compound, space group, theory, theoretical least direct gap [eV]
KAlPo2, "I4/mcm, No. 140", hybrid DFT (HSE06), 2.02